1. AuSe₂ in No. 61, ISPIN = 1: optB86b-vdW computed electronic band gap 0.00 eV
2. RaAg₂Au₄ in No. 58: r2SCAN computed electronic band gap 0.00 eV
3. Y2Ge in I4/mcm: r2SCAN computed electronic band gap 0.00 eV
4. Ga₂TeSe₂ in No. 109: HSE06 computed electronic band gap 2.51 eV